DFT results

According to revTPSS, ordered PtNiGe0.75Si1.25 (Pm, no. 6) has a near-Fermi-level density of states (DOS, window half-width ≈ 0.4 eV) of 0.285 states/eV per atom.
At the TPSS level, W3TaO8 (Pmmm, no. 47) shows a near-Fermi-level density of states (DOS, window half-width ≈ 0.4 eV) of 0.390 states/eV per atom.
According to rev-vdW-DF2, MoSnSe4 (P-3m1, no. 164) has a near-Fermi-level density of states (DOS, window half-width ≈ 0.4 eV) of 0.303 states/eV per atom.
According to PBE, Ni9Fe2Mn (P4/mmm, no. 123) has a near-Fermi-level density of states (DOS, window half-width ≈ 0.4 eV) of 0.828 states/eV per atom, a spin polarisation near the Fermi level of -37.94 % and a largest local spin magnetic moment μ_spin of 3.234 μB.